Calculated properties

compound	symmetry	method	result
Ni₃Pd₃Pt	R3̄, No. 148	r²SCAN	DOS at EF with SOC 0.96 per eV per atom
ThReB4	Cmmm	r²SCAN	DOS at EF with SOC 0.21 per eV per atom
MgZrIr₄Zn₂	P4/mmm, No. 123	r²SCAN	DOS at EF with SOC 0.34 per eV per atom; atomisation energy per atom including spin-orbit effects 4.97 eV per atom
Pa₈HfS₁₇	C2/m, No. 12	r²SCAN	DOS at EF with SOC 0.73 per eV per atom
Ti₄Pd₃Au₂	C2/m, No. 12	r²SCAN	DOS at EF with SOC 0.67 per eV per atom
RhSnS₄	P2/m, No. 10	r²SCAN+rVV10	DOS at EF with SOC 0.41 per eV per atom
YFeIrSi₂	I4̄m2, No. 119	r²SCAN	DOS at EF with SOC 0.48 per eV per atom; atomisation energy per atom including spin-orbit effects 5.73 eV per atom
Ca₂Au₃Al₂	Cmcm, No. 63	r²SCAN	DOS at EF with SOC 0.38 per eV per atom
Sr₅Ga₂Bi	I4/mcm, No. 140	r²SCAN	DOS at EF with SOC 0.38 per eV per atom
Ta5NbC4	C2/m	r²SCAN	DOS at EF with SOC 0.24 per eV per atom; atomisation energy per atom including spin-orbit effects 8.06 eV per atom
CaAu₆Ga	P4/mmm, No. 123	r²SCAN	DOS at EF with SOC 0.33 per eV per atom
CoPtGe₂	P2₁/m, No. 11	r²SCAN	DOS at EF with SOC 0.18 per eV per atom